First-principles data

orthorhombic Rh3Ni3Cr2 [Pmmm] by r2SCAN → C11 318 GPa, C12 148 GPa, C13 144 GPa, C22 318 GPa, C23 151 GPa, C33 300 GPa
triclinic CsBe2HP2O8 [P-1] by r2SCAN → C45 2.1 GPa, C46 3.2 GPa, C56 -1.7 GPa
tetragonal Zn12Ba [I4/mmm] by r2SCAN → C11 140 GPa, C12 14.7 GPa, C13 48.3 GPa, C33 101 GPa, C44 32.3 GPa, C66 42.3 GPa
triclinic EuGeS3 [P-1] by r²SCAN+rVV10 → C45 -2.2 GPa, C46 -1.1 GPa, C56 -3.8 GPa
monoclinic Au2Sr3Ba2 [C2/m] by r2SCAN → C11 24.6 GPa, C12 11.7 GPa, C13 9.5 GPa, C22 36.0 GPa, C23 11.0 GPa, C33 28.8 GPa
tetragonal Cu4Rh2Sr [I4/mmm] by r2SCAN → C11 173 GPa, C12 111 GPa, C13 88.1 GPa, C33 240 GPa, C44 41.6 GPa, C66 66.2 GPa
tetragonal Y4La5Ca [P4/mmm] by r2SCAN → C11 60.4 GPa, C12 2.7 GPa, C13 23.3 GPa, C33 38.1 GPa, C44 28.5 GPa, C66 15.0 GPa
CoMn2N2 [I4/mmm] by r2SCAN → C11 294 GPa, C12 54.6 GPa, C13 62.1 GPa, C33 363 GPa, C44 74.1 GPa, C66 122 GPa
tetragonal Ga4Ir3Ni [I4/mmm] by r2SCAN → C11 312 GPa, C12 174 GPa, C13 185 GPa, C33 225 GPa, C44 75.6 GPa, C66 121 GPa
orthorhombic VBaO3Cl [Pnma] by r2SCAN → C11 98.8 GPa, C12 24.8 GPa, C13 34.4 GPa, C22 172 GPa, C23 37.1 GPa, C33 76.3 GPa
cubic Mn23Er6 [Fm-3m] by r2SCAN → C11 151 GPa, C12 29.8 GPa, C44 64.6 GPa
orthorhombic Mn2Ca3O7 [Cmc21] by r²SCAN+U → C11 270 GPa, C12 140 GPa, C13 117 GPa, C22 253 GPa, C23 101 GPa, C33 250 GPa